{"compound": "the reaction (CH3)2NNH2* → N(CH3)2* + NH2* on Ru(0001) precovered with 2.0 CH2CHCHCH2 per nm²", "system": "1.02 nm² cell", "method": "rev-vdW-DF2", "breaking N–N bond length in the transition state [Å]": 1.84, "magnitude of the imaginary frequency at the transition state in the rigid-slab approximation [cm^-1]": 415, "net adsorbate charge at the transition state from Bader analysis [e]": -0.12, "ΔZPE‡ (forward) [eV]": -0.09}